Calculated properties

At the r2SCAN shifted to the HSE06 gap level, sodium ruthenium hydride (Na₂RuH₆) (No. 63) shows a refractive index n along [100] at λ = 589 nm of 2.28, an index of refraction along b at a wavelength of 589 nm of 2.19 and a refractive index along the c axis at 589 nm of 2.43.
At the r2SCAN shifted to the HSE06 gap level, sodium gold phosphide (Na₅AuP₂) (No. 194) shows a refractive index at 589 nm (E ⊥ c) of 2.64 and a refractive index along the c axis at 589 nm of 4.29.